First-principles data

Crystal & Space group & System & Theory & Result \\
\hline
Hf$_{2}$Cr$_{2}$C$_{3}$ & C2/m, no. 12 & (101) surface plane & r2SCAN & surface formation energy 2.12 J m⁻² \\
Ho4Ga3Ge & Pmm2 & - & r2SCAN & mean atomic volume 22.9 Å^3/atom \\